formula & system & theory & remark & spectral width of the emission at T = 300 K (h⁺ capture, initial q = +1) [eV] \\
\hline
barium tungstate-II & Ba self-interstitial (Ba$_{i}$) & r²SCAN with HSE06 band edges & further charges may be stable & 0.66 \\